First-principles data

Within HSE, a pair made of a Mn dopant on a Ga site and a P dopant on a N site in GaN (charge +2, spin 1, about C3v symmetry, nucleus: Mn with 3 N at 1.80 Å and 1 P at 2.16 Å, part of the defect and with the most spin) (remark: transition-metal guests' couplings missed their lab check; the orbital term is left out, and may be large) is found to have a ⁵⁵Mn isotropic hyperfine coupling constant of -52.3 MHz and an axial hyperfine constant b(⁵⁵Mn) (A∥ = A_iso + 2b) of 41.4 MHz.